Simulation summary

crystal & space group & system & functional & work function Φ [eV] \\
\hline
FeReW$_2$B$_3$ & Cmcm & (130) surface & r2SCAN & 4.96 \\
AlPt$_8$PdCo$_4$Fe$_2$ & P4/mmm & (112) surface & r2SCAN & 4.77 \\